Calculated properties

At the r2SCAN level, a near-interface Si dangling-bond defect backed by one N and two C at nitrided SiO2 on 4H-SiC(11-20) (0.6 Å into the 4H-SiC from interface 2, total charge 0, reaction: Si• + HF → Si-F + H) (remark: one path at one site in one model; only H's modes are counted; not checked against measurements) shows a ZPE correction to the forward barrier (H) of -0.142 eV, a ZPE correction to E<sub>a</sub>,fwd with D in place of H of -0.101 eV, a ZPE(transition state) − ZPE(final state) for hydrogen of 0.061 eV, a zero-point contribution to the barrier of the back reaction with deuterium of 0.043 eV, a ZPE correction to the reaction energy (H) of -0.204 eV and a ZPE(final state) − ZPE(initial state), D isotope of -0.144 eV. According to r2SCAN, near-interface oxygen vacancy in a-Al<sub>2</sub>O<sub>3</sub>/a-InGa<sub>3</sub>Zn<sub>2</sub>O<sub>8</sub> (1.7 Å into the amorphous InGa3Zn2O8 from interface 2, total charge +1, reaction: H in the O vacancy → the vacancy + H on a nearby anion) (remark: one path at one site in one model; an end point may not be fully relaxed; the path dips below its end; only H's modes are counted; not checked against measurements) has a ZPE correction to the forward barrier (H) of -0.062 eV, a ZPE correction to E<sub>a</sub>,fwd with D in place of H of -0.044 eV, a ZPE(transition state) − ZPE(final state) for hydrogen of -0.171 eV, a zero-point contribution to the barrier of the back reaction with deuterium of -0.121 eV, a ZPE correction to the reaction energy (H) of 0.109 eV and a ZPE(final state) − ZPE(initial state), D isotope of 0.077 eV. At the r2SCAN level, ordinary oxygen site in the vicinity of the interface of amorphous HfO<sub>2</sub> on amorphous InGa<sub>3</sub>Zn<sub>2</sub>O<sub>8</sub> (4.0 Å into the amorphous InGa3Zn2O8 from interface 2, total charge +1, reaction: O-H → H on another O, sought towards the channel's middle) (remark: one path at one site in one model; may include a change elsewhere in the stack; the products have a lower arrangement; only H's modes are counted, with one too many at the saddle; not checked against measurements) shows a ZPE correction to the forward barrier (H) of -0.037 eV, a ZPE correction to E<sub>a</sub>,fwd with D in place of H of -0.027 eV, a ZPE(transition state) − ZPE(final state) for hydrogen of -0.030 eV, a zero-point contribution to the barrier of the back reaction with deuterium of -0.021 eV, a ZPE correction to the reaction energy (H) of -0.008 eV and a ZPE(final state) − ZPE(initial state), D isotope of -0.005 eV. At the r2SCAN level, a Si dangling bond (three O back bonds) near the SiO<sub>2</sub>/Si(001) interface (model 2) (2.6 Å into the amorphous SiO2 from interface 1, total charge 0, reaction: Si-H + HCl → Si-Cl + H2) (remark: one path at one site in one model; only H's modes are counted; not checked against measurements) shows a ZPE correction to the forward barrier (H) of -0.061 eV, a ZPE correction to E<sub>a</sub>,fwd with D in place of H of -0.043 eV, a ZPE(transition state) − ZPE(final state) for hydrogen of 0.047 eV, a zero-point contribution to the barrier of the back reaction with deuterium of 0.033 eV, a ZPE correction to the reaction energy (H) of -0.108 eV and a ZPE(final state) − ZPE(initial state), D isotope of -0.076 eV. At the r2SCAN level, a near-interfacial As-centered dangling bond in Al<sub>2</sub>O<sub>3</sub>-on-In<sub>0.5</sub>Ga<sub>0.5</sub>As(110) (back-bond atoms: 2 Ga, 1 In) (1.0 Å into the In0.5Ga0.5As from interface 1, the upper (110) face of In0.5Ga0.5As against Al2O3, total charge 0, reaction: As• + H2 → As-H + H) (remark: one path at one site in one model; the released atom ends up bonded, not free; only H's modes are counted, with one too many at the saddle; not checked against measurements) shows a ZPE correction to the forward barrier (H) of -0.034 eV, a ZPE correction to E<sub>a</sub>,fwd with D in place of H of -0.024 eV, a ZPE(transition state) − ZPE(final state) for hydrogen of -0.019 eV, a zero-point contribution to the barrier of the back reaction with deuterium of -0.014 eV, a ZPE correction to the reaction energy (H) of -0.015 eV and a ZPE(final state) − ZPE(initial state), D isotope of -0.011 eV. At the r2SCAN level, a regular O atom near the interface between a-Al<sub>2</sub>O<sub>3</sub> and the bixbyite-structure In<sub>2</sub>O<sub>3</sub>(001) beneath it (0.1 Å into the amorphous Al2O3 from interface 1, total charge +1, reaction: O-H → H on another O, sought towards the channel's middle) (remark: one path at one site in one model; only H's modes are counted, with one too many at the saddle; not checked against measurements) shows a ZPE correction to the forward barrier (H) of -0.066 eV, a ZPE correction to E<sub>a</sub>,fwd with D in place of H of -0.047 eV, a ZPE(transition state) − ZPE(final state) for hydrogen of -0.071 eV, a zero-point contribution to the barrier of the back reaction with deuterium of -0.050 eV, a ZPE correction to the reaction energy (H) of 0.005 eV and a ZPE(final state) − ZPE(initial state), D isotope of 0.003 eV. At the r2SCAN level, near-interface oxygen vacancy in a-HfO<sub>2</sub>/a-InGaZn<sub>4</sub>O<sub>7</sub> (6.7 Å into the amorphous InGaZn4O7 from interface 1, total charge +2, reaction: H in the O vacancy + H on a nearby anion → the vacancy + H2) (remark: one path at one site in one model; an end point may not be fully relaxed; may include a change elsewhere in the stack; the reactants have a lower arrangement; only H's modes are counted, with one too many at the saddle; not checked against measurements) shows a ZPE correction to the forward barrier (H) of -0.109 eV, a ZPE correction to E<sub>a</sub>,fwd with D in place of H of -0.077 eV, a ZPE(transition state) − ZPE(final state) for hydrogen of -0.022 eV, a zero-point contribution to the barrier of the back reaction with deuterium of -0.016 eV, a ZPE correction to the reaction energy (H) of -0.087 eV and a ZPE(final state) − ZPE(initial state), D isotope of -0.062 eV. According to r2SCAN, a near-interface Si dangling bond with three N back-bonds at Si<sub>3</sub>N<sub>4</sub> on both polar faces of GaN (5.1 Å into the amorphous Si3N4 from interface 2, the N face, (000-1), of GaN against Si3N4, total charge 0, reaction: Si• + H2 → Si-H + H) (remark: one path at one site in one model; only H's modes are counted; not checked against measurements) has a ZPE correction to the forward barrier (H) of -0.135 eV, a ZPE correction to E<sub>a</sub>,fwd with D in place of H of -0.096 eV, a ZPE(transition state) − ZPE(final state) for hydrogen of -0.051 eV, a zero-point contribution to the barrier of the back reaction with deuterium of -0.036 eV, a ZPE correction to the reaction energy (H) of -0.084 eV and a ZPE(final state) − ZPE(initial state), D isotope of -0.059 eV. At the r2SCAN level, host Si-O bond close to the interface of an amorphous HfO<sub>2</sub> film on amorphous SiO<sub>2</sub> (1.3 Å into the amorphous SiO2 from interface 1, total charge 0, reaction: Si-O + HF → Si-F + H-O) (remark: one path at one site in one model; an end point may not be fully relaxed; more than one step, with one saddle converged; the path dips below its start; only H's modes are counted; not checked against measurements) shows a ZPE correction to the forward barrier (H) of -0.108 eV, a ZPE correction to E<sub>a</sub>,fwd with D in place of H of -0.076 eV, a ZPE(transition state) − ZPE(final state) for hydrogen of -0.128 eV, a zero-point contribution to the barrier of the back reaction with deuterium of -0.091 eV, a ZPE correction to the reaction energy (H) of 0.020 eV and a ZPE(final state) − ZPE(initial state), D isotope of 0.014 eV. According to r2SCAN, V_N defect in the interface region of SiO<sub>2</sub> on GaN(1-100) (0.5 Å into the GaN from interface 1, total charge +2, reaction: H in the N vacancy → the vacancy + H on a nearby anion) (remark: one path at one site in one model; only H's modes are counted; not checked against measurements) has a ZPE correction to the forward barrier (H) of -0.005 eV, a ZPE correction to E<sub>a</sub>,fwd with D in place of H of -0.003 eV, a ZPE(transition state) − ZPE(final state) for hydrogen of -0.169 eV, a zero-point contribution to the barrier of the back reaction with deuterium of -0.120 eV, a ZPE correction to the reaction energy (H) of 0.164 eV and a ZPE(final state) − ZPE(initial state), D isotope of 0.116 eV. At the r2SCAN level, a regular Si-O bond near the interface of SiO2 on Si0.75Ge0.25(001) strained to Si (0.6 Å into the Si0.75Ge0.25 from interface 1, total charge 0, reaction: Si-O + H2 → Si-H + H-O) (remark: one path at one site in one model; the reactants have a lower arrangement; only H's modes are counted; not checked against measurements) shows a ZPE correction to the forward barrier (H) of -0.009 eV, a ZPE correction to E<sub>a</sub>,fwd with D in place of H of -0.006 eV, a ZPE(transition state) − ZPE(final state) for hydrogen of -0.144 eV, a zero-point contribution to the barrier of the back reaction with deuterium of -0.102 eV, a ZPE correction to the reaction energy (H) of 0.135 eV and a ZPE(final state) − ZPE(initial state), D isotope of 0.096 eV. According to r2SCAN, host Hf-O bond close to the interface of an amorphous HfO<sub>2</sub> film on amorphous InGaZnO<sub>4</sub> (2.4 Å into the amorphous HfO2 from interface 1, total charge 0, reaction: among the atoms of Hf-O + H2, a step that breaks O-H, Hf-H, Hf-O, Hf-H, Hf-O, Hf-O, Hf-O and Hf-O and forms Zn-O, O-Hf, O-H, Hf-O, Hf-O, Hf-O and O-H) (remark: one path at one site in one model; a more direct path may be much lower; an end point may not be fully relaxed; more than one step, with one saddle converged; only H's modes are counted; not checked against measurements) has a ZPE correction to the forward barrier (H) of -0.142 eV, a ZPE correction to E<sub>a</sub>,fwd with D in place of H of -0.101 eV, a ZPE(transition state) − ZPE(final state) for hydrogen of -0.229 eV, a zero-point contribution to the barrier of the back reaction with deuterium of -0.162 eV, a ZPE correction to the reaction energy (H) of 0.087 eV and a ZPE(final state) − ZPE(initial state), D isotope of 0.061 eV.